Simulation summary

Calculations on Si solute in Ru with r²SCAN yield a composition dependence of the stacking fault energy ∂γ_SFE/∂c of -31.349 mJ/m² per at.%, a γSF of the pure metal of 702.062 mJ/m² and a volume misfit of the solute atom of -1.008 Å3.

Calculations on the TaS2/1L BiOCl junction with r²SCAN+rVV10 yield an unrelaxed separation energy per unit area of 0.230 J/m², an interfacial spacing of 3.229 Å, a contact work function of 6.078 eV and a VL shift on addition of the two-dimensional layer of -0.054 eV.

Calculations on the Ru3Mg/a-ZrO2 interface with r²SCAN (remark: a learned potential made the glass) yield a Φm,vac (separated metal slab) of 3.575 eV and an unrelaxed interfacial separation energy per unit area of 2.692 J/m².

Calculations on Y5Sn3 on 6H-SiC(0001) with r²SCAN yield an interfacial energy γ of 1.77 J/m².

Calculations on the largely disordered Pb/a-Al2O3 interface, with 7 O/nm² at the interface with r²SCAN (remark: a learned potential made the glass) yield a Φm,vac (separated metal slab) of 4.431 eV.

With r²SCAN with HSE06 band edges, we obtain for BaSi6 on an InP(001) substrate (remark: this method failed its lab check) a Schottky barrier height for electrons of 0.36 eV and a Schottky barrier height for holes of 0.98 eV.

With r²SCAN+rVV10, we obtain for VNi3(101) on MgO(100) a closest atomic contact across the interface of 1.99 Å and a dipole-induced potential shift at the interface of 1.81 eV.

With HSE06+SOC, we obtain for Hg0.1875Cd0.8125S/Cd0.1875Mg0.8125Se on InP(001) a ΔEc (second layer relative to the first layer) of 1.138 eV, a ΔEv (first layer relative to the second layer) of 0.147 eV, a calculated energy gap of the first layer of 1.727 eV and a calculated energy gap of the second layer of 3.011 eV.

Calculations on the In2Si2O7(110)/TmOI(001) heterojunction with r²SCAN+rVV10 with HSE06 band edges (remark: 4f levels left out) yield a ΔEv (film relative to the substrate) of -2.21 eV and a ΔEc (film relative to the substrate) of -1.45 eV.

With r²SCAN+rVV10, we obtain for TaB(010) on orthorhombic BaTiO3(100) (remark: this method failed a lab check: work of separation) a W_sep of 3.27 J/m².

Calculations on Cmcm BaPdS2(110) on Fm-3m HfO2(111) with r²SCAN+rVV10 with HSE06 band edges yield a ΔEv (film relative to the substrate) of 2.63 eV and a ΔEc (film relative to the substrate) of -1.60 eV.

With r²SCAN, we obtain for Tl on α-Ga2O3(11-20) an interfacial energy γ of 1.41 J/m².

With r²SCAN+rVV10 with HSE06 band edges, we obtain for HfSe3/phosphorene bilayer a ΔEc (top layer relative to the bottom layer) of -0.825 eV.

With r²SCAN, we obtain for MoSi2 on a Si(001) substrate, with In segregated at the interface an interfacial energy γ of 1.77 J/m².

With HSE06+SOC, we obtain for the InP/InGaAs (43.75% In) heterojunction on InP(001) a ΔEc (second layer relative to the first layer) of -0.303 eV, a ΔEv (first layer relative to the second layer) of -0.454 eV, a calculated energy gap of the first layer of 1.384 eV and a calculated energy gap of the second layer of 0.627 eV.

With r²SCAN+rVV10, we obtain for Ag(110) on LiTa3O8(110) a closest atomic contact across the interface of 2.33 Å and a dipole-induced potential shift at the interface of -1.19 eV.

With r²SCAN+rVV10, we obtain for Pd(111) on LaAlO3(10−14) (rhombohedral perovskite structure) an interfacial separation of 1.90 Å.

Calculations on Sb on a BeTe(001) substrate with r²SCAN with HSE06 band edges (remark: this method failed a lab check: a barrier's change between two contacts on one III–V crystal; this method failed a lab check: a barrier's change between two nitrides or other such compounds on Si or Ge) yield a Schottky barrier height for electrons of 1.96 eV and a Schottky barrier height for holes of 0.45 eV.

With r²SCAN with HSE06 band edges, we obtain for TiC on an O-terminated diamond(110) substrate (remark: this method failed its lab check) a Schottky barrier height for electrons of 3.61 eV and a Schottky barrier height for holes of 1.69 eV.

Calculations on Zr3GeO8(001) on Gd2Ti2O7(100) with r²SCAN+rVV10 yield a W_sep of 1.91 J/m², a closest atomic contact across the interface of 2.01 Å and a dipole-induced potential shift at the interface of 0.49 eV.

Calculations on LaSe(100) on Ca2Sn(100) with r²SCAN+rVV10 (remark: this method failed a lab check: work of separation) yield a W_sep of 0.82 J/m².

With a dielectric-dependent hybrid+SOC, we obtain for the Sr0.5Ca0.5SnO3/SrZr0.75Sn0.25O3 heterojunction on SrZr0.75Sn0.25O3(001) (remark: this method failed a lab check: barrier for electrons) a ΔEc (second layer relative to the first layer) of 2.115 eV.

With r²SCAN+rVV10, we obtain for an In(101) coating on TiO2(001) (brookite type) an interfacial separation of 2.15 Å.

With r²SCAN, we obtain for crystalline Ni3Mo on amorphous HfO2 with 2 O/nm² between them (remark: a learned potential made the glass) a Φm,vac (separated metal slab) of 5.337 eV and an unrelaxed interfacial separation energy per unit area of 2.776 J/m².

With r²SCAN+rVV10 with HSE06 band edges, we obtain for a Nb3Te(110)/PtO2(010) Schottky contact (remark: this method failed a lab check: a barrier's change between two metals on one substrate) a Schottky barrier height for electrons of 0.77 eV and a Schottky barrier height for holes of 1.34 eV.

With r²SCAN+rVV10, we obtain for the NbS2/1L ZrSe2 junction an unrelaxed separation energy per unit area of 0.271 J/m², an interfacial spacing of 3.281 Å, a contact work function of 6.294 eV and a VL shift on addition of the two-dimensional layer of -0.301 eV.

Calculations on AuIn2 on a diamond(111) substrate with r²SCAN with HSE06 band edges (remark: this method failed its lab check) yield a Schottky barrier height for electrons of 4.09 eV and a Schottky barrier height for holes of 1.20 eV.

With r²SCAN, we obtain for ZrIr2 on an AlSb(001) substrate an interfacial energy γ of 0.73 J/m².

Calculations on the crystalline PtTa/a-HfSiO4 interface, with 4.5 O/nm² at the interface with r²SCAN (remark: a learned potential made the glass; this method failed its lab check) yield a WF_eff of 5.255 eV.

With r²SCAN, we obtain for ErAu on a Ge(110) substrate an interfacial energy γ of 0.33 J/m².

Calculations on HfRh on a Si(111) substrate with r²SCAN yield an interfacial energy γ of -0.15 J/m².

Calculations on BeO(10-10) on Mo2N(100) with r²SCAN+rVV10 (remark: an idealized interface; this method failed its lab check) yield a reciprocal of the relaxed-ion interface capacitance per unit area of -1.6 m²/F and a ΔEOT (relaxed ions) of -0.5 Å.